- Mn$_2$W$_3$C (R32, no. 155): PBE formation energy 0.0 eV/atom
- TaLaO$_4$ (P-4m2, no. 115): HSE06@PBE computed band gap 3.9 eV